AuZn₂Bi [#11]; r²SCAN+rVV10; ΔH_f: -0.1 eV per atom